Calculated properties

K₄HClBr₂ (No. 10) (+2.25% biaxial strain in the (001) plane) was studied in r2SCAN meta-GGA, where its longest center-to-vertex distance in the Cl coordination polyhedron equals 3.155 angstrom and its perpendicular strain ε_⊥ along the (001) normal equals -2.174 %. Within HSE06+D3, SnCl₃Br (No. 31) is found to have a longest center-to-vertex distance in the Cl coordination polyhedron of 2.295 angstrom. ClF (P21/c) (at 3 GPa) was studied in HSE06+D3, where its longest center-to-vertex distance in the Cl coordination polyhedron equals 1.626 angstrom and its dilatation ΔV/V equals -20.81 %. LuFCl₂ (No. 15) (at 16 GPa) was studied in r2SCAN meta-GGA, where its longest center-to-vertex distance in the Cl coordination polyhedron equals 3.252 angstrom and its dilatation ΔV/V equals -15.56 %. Within HSE06+D3, Cl (No. 64) is found to have a longest center-to-vertex distance in the Cl coordination polyhedron of 1.971 angstrom. the tin chloride SnCl₂ (No. 12) (+1.2% biaxial strain in the (100) plane) was studied in r2SCAN+rVV10, where its longest center-to-vertex distance in the Cl coordination polyhedron equals 2.910 angstrom and its perpendicular strain ε_⊥ along the (100) normal equals -2.112 %. Within HSE06+D3, SiBr2Cl (C2/m) (at 1.5 GPa) is found to have a longest center-to-vertex distance in the Cl coordination polyhedron of 2.027 angstrom and a dilatation ΔV/V of -15.46 %. Within r2SCAN meta-GGA, Cs₂HgClBr₃ (No. 71) (-1% biaxial strain in the (100) plane) is found to have a longest center-to-vertex distance in the Cl coordination polyhedron of 2.784 angstrom and a perpendicular strain ε_⊥ along the (100) normal of 0.818 %. AgBrCl (No. 11) (+2% uniaxial strain along [010]) was studied in r2SCAN+D3(BJ), where its longest center-to-vertex distance in the Cl coordination polyhedron equals 2.489 angstrom and its mean transverse strain ε_trans equals -0.776 %. Within r2SCAN meta-GGA, K2HOCl (P21/m) (-1% uniaxial strain along [001]) is found to have a longest center-to-vertex distance in the Cl coordination polyhedron of 3.651 angstrom and a mean transverse strain ε_trans of 0.272 %. Ba₃Sr₃P₃ICl₂ (No. 8) (-2.4% biaxial strain in the (001) plane) was studied in HSE06 hybrid DFT, where its longest center-to-vertex distance in the Cl coordination polyhedron equals 3.521 angstrom and its perpendicular strain ε_⊥ along the (001) normal equals 1.973 %. Within HSE06+D3, Cl₃F (No. 36) (at 2 GPa) is found to have a longest center-to-vertex distance in the Cl coordination polyhedron of 1.967 angstrom and a dilatation ΔV/V of -21.23 %. CsVOBrCl₃ (No. 1) (-2% biaxial strain in the (100) plane) was studied in r2SCAN meta-GGA, where its longest center-to-vertex distance in the Cl coordination polyhedron equals 2.289 angstrom and its perpendicular strain ε_⊥ along the (100) normal equals 2.403 %. Within r2SCAN meta-GGA, Tl2ZrCl4IBr (Cm) (+1.5% biaxial strain in the (001) plane) is found to have a longest center-to-vertex distance in the Cl coordination polyhedron of 2.467 angstrom and a perpendicular strain ε_⊥ along the (001) normal of -1.469 %. PbN₃Cl (No. 11) (+2.4% uniaxial strain along [001]) was studied in r2SCAN meta-GGA, where its longest center-to-vertex distance in the Cl coordination polyhedron equals 3.558 angstrom and its mean transverse strain ε_trans equals -0.721 %.